Formula, Symmetry, System, Functional, Result, lab value
CeTh2O6 (001), No. 71, 5.8 Å thin film, HSE, theoretical minimum direct energy gap 3.113 eV, -
C14 Mn2Zr (10-10), No. 194, 8.4 Å thin film, GGA-PBEsol, mean nearest-neighbor separation 2.546 Å; film thickness t from the outermost nuclear positions 7.256 Å; shortest interatomic distance d_min 2.381 Å, -
ordered Cd0.5Hg0.5S, No. 31, -, SevenNet-0 (machine-learned potential), average volume per atom 27 A^3/atom, -
GaGeTe, R-3m, "neutral Cu interstitial, 24-atom cell", r2SCAN+D3(BJ), largest host-atom relaxation distance 0.132 Å, -
HgK2O2 (100), No. 139, 7.8 Å thin film, GGA-PBEsol, conduction band minimum below the vacuum level 1.5 eV, -
monoclinic zirconia (010), No. 14, 10.5 Å thin film, rigid-ion Morse (force field), surface energy per unit area 3.9 J/m², "ZrO2 (monoclinic, P21/c): mean surface energy 3.4 J/m² (surface enthalpy, anhydrous surface, averaged over facets, calorimetry on nanoparticles)"
GeSi2, No. 156, "neutral vacancy on the silicon sublattice (site 8 of 8), 36-atom simulation cell", DFT-LDA, average outward breathing displacement of the defect's nearest neighbours -0.306 Å; largest host-atom relaxation distance 0.583 Å, -
lanthanum monoselenide, -, "(001)-oriented film, ~9 Å thick, outermost La replaced by Lu", WC, work function φ 3.2 eV, -